r2SCAN, harmonic gives KZnAs [P-6m2] (element: K) a square root of the one-axis MSD of potassium atoms at 298 K calculated with the r²SCAN functional of 0.140 angstrom.